Calculations on Ca2MgP2O8 in R-3m with PBE yield an energy of formation of -2.6 eV/atom.
Calculations on CNTi4 in #119 with PBEsol yield an energy of formation of -1.1 eV/atom.
With SevenNet-l3i5 (machine-learned potential), we obtain for Cd2Hg4SSn2Te7 in #139 an energy of formation of -0.2 eV/atom.
Calculations on Ir4Al3Ga in Im-3m with PET-OMAD-S (machine-learned potential) yield an energy of formation of -0.8 eV/atom.
Calculations on K4NaCuSb2 in R-3m with SevenNet-0 (machine-learned potential) yield an energy of formation of -0.3 eV/atom.
Calculations on CdHgS2 in P3m1 with r2SCAN+rVV10 (remark: doubtful: it includes the strain energy of another functional's geometry) yield an energy of formation of -0.5 eV/atom.
Calculations on GeNiPtSi in #11 with PBE yield an energy of formation of -0.5 eV/atom.
Calculations on MoSe4Ta in #8 with SevenNet-l3i5 (machine-learned potential) (remark: doubtful: it includes the strain energy of another functional's geometry) yield an energy of formation of -0.7 eV/atom.
Calculations on Au3MgZn2 in #164 with SevenNet-l3i5 (machine-learned potential) yield an energy of formation of -0.4 eV/atom.
With PET-OMat-S (machine-learned potential), we obtain for InAlSe2Te in Cm (remark: doubtful: it includes the strain energy of another functional's geometry) an energy of formation of -0.5 eV/atom.
Calculations on Cu2Pd2Si2Zr3 in #38 with PBE (remark: doubtful: it includes the strain energy of another functional's geometry) yield an energy of formation of -0.7 eV/atom.
With PBE, we obtain for yttrium platinum antimonide in #216 (remark: doubtful: it includes the strain energy of another functional's geometry) an energy of formation of -1.2 eV/atom.
Calculations on C2Mo3N2Ti in #156 with r²SCAN (remark: doubtful: it includes the strain energy of another functional's geometry) yield an energy of formation of -0.5 eV/atom.
Calculations on H2LaNiSn in #194 with PBEsol (remark: doubtful: it includes the strain energy of another functional's geometry) yield an energy of formation of -0.7 eV/atom.
With MACE-MPA-0+D3(BJ) (machine-learned potential), we obtain for a two-dimensional (2D) nanosheet of AgI4In in #10 (1 ML) an energy of formation of -0.6 eV/atom.
Calculations on AgAlF6KRb in #216 with r2SCAN+D3(BJ) (remark: doubtful: it includes the strain energy of another functional's geometry) yield an energy of formation of -3.1 eV/atom.